{"compound": "Na6S5O", "space_group": "P31m", "system": "(0001)-plane biaxial strain: -1.5%", "method": "CHGNet 0.3.0 (machine-learned potential)", "remark": "doubtful: it relaxed to a cell whose proportions differ from the given one's by over 8%", "E_strain [meV atom⁻¹]": 0.937, "average of the two in-plane principal stresses (tension taken as positive) [GPa]": -0.460}
{"compound": "3C-SiC", "space_group": "F-43m", "system": "+1.5% biaxial strain in the (110) plane", "method": "GFN1-xTB (tight binding)", "E_strain [meV atom⁻¹]": 7.181, "average of the two in-plane principal stresses (tension taken as positive) [GPa]": 6.666}
{"compound": "beta-Fe2PO5", "space_group": "I41/amd", "system": "+1.6% uniaxial strain along [001], other dimensions held", "method": "MACE-MPA-0 (machine-learned potential)", "E_strain [meV atom⁻¹]": 1.820, "uniaxial stress σ (positive in tension) [GPa]": 3.103}
{"compound": "WS2", "system": "2D slab, in-plane ε_xx = ε_yy = +2%", "method": "PBEsol", "E_strain [meV atom⁻¹]": 12.27, "mean in-plane 2D stress (positive = tensile) [N/m]": 3.450}
{"compound": "ordered W0.5Mo0.5O3", "space_group": "P4mm", "system": "(001)-plane biaxial strain: +1%", "method": "MACE-MPA-0 (machine-learned potential)", "E_strain [meV atom⁻¹]": 3.451, "average of the two in-plane principal stresses (tension taken as positive) [GPa]": 3.798}
{"compound": "YSc3InN5", "space_group": "Cm", "system": "(010)-plane biaxial strain: -1%", "method": "PET-OMAD-S (machine-learned potential)", "E_strain [meV atom⁻¹]": 3.079, "average of the two in-plane principal stresses (tension taken as positive) [GPa]": -4.130}
{"compound": "ordered Ge0.25Si0.75", "space_group": "P-4m2", "system": "(100)-plane biaxial strain: +3.6%", "method": "PET-OMAD-S (machine-learned potential)", "E_strain [meV atom⁻¹]": 27.98, "average of the two in-plane principal stresses (tension taken as positive) [GPa]": 5.833}
{"compound": "NaLiW2O4", "space_group": "C2/m", "system": "+3% uniaxial strain along [010]", "method": "PBEsol", "remark": "doubtful", "E_strain [meV atom⁻¹]": 9.590}
{"compound": "alpha-Bi2SeO5", "system": "uniaxial strain ε = +1.5% along [001]", "method": "SevenNet-l3i5+D3(BJ) (machine-learned potential)", "E_strain [meV atom⁻¹]": 1.009, "uniaxial stress σ (positive in tension) [GPa]": 1.356}
{"compound": "KNbO3", "space_group": "P4mm", "system": "+2.4% uniaxial strain along [100], other dimensions held", "method": "PBE", "E_strain [meV atom⁻¹]": 7.516, "uniaxial stress σ (positive in tension) [GPa]": 7.201}
{"compound": "LaAu", "space_group": "Cmcm", "system": "(001)-plane biaxial strain: -1%", "method": "PET-OMat-S (machine-learned potential)", "E_strain [meV atom⁻¹]": 1.558, "average of the two in-plane principal stresses (tension taken as positive) [GPa]": -0.899}
{"compound": "Pt", "space_group": "Fm-3m", "system": "(001)-plane biaxial strain: -0.8%", "method": "MEAM (force field)", "E_strain [meV atom⁻¹]": 1.597, "average of the two in-plane principal stresses (tension taken as positive) [GPa]": -2.175}
{"compound": "WMoN2", "space_group": "Imm2", "system": "+3.6% biaxial strain in the (001) plane, other dimensions held", "method": "PET-OMat-S (machine-learned potential)", "E_strain [meV atom⁻¹]": 64.20, "average of the two in-plane principal stresses (tension taken as positive) [GPa]": 25.64}
{"compound": "InGaO3", "space_group": "R-3", "system": "(0001)-plane biaxial strain: +2%", "method": "PBEsol+D3(BJ)", "E_strain [meV atom⁻¹]": 10.33, "average of the two in-plane principal stresses (tension taken as positive) [GPa]": 7.499}
{"compound": "Pt6ZnSn", "space_group": "P4/mmm", "system": "uniaxial strain ε = -1.2% along [001]", "method": "PET-OMat-S (machine-learned potential)", "E_strain [meV atom⁻¹]": 0.679, "uniaxial stress σ (positive in tension) [GPa]": -1.113}
{"compound": "In2SiGeO7", "space_group": "Cm", "system": "+1.6% uniaxial strain along [001]", "method": "MACE-MPA-0 (machine-learned potential)", "E_strain [meV atom⁻¹]": 1.311, "uniaxial stress σ (positive in tension) [GPa]": 2.058}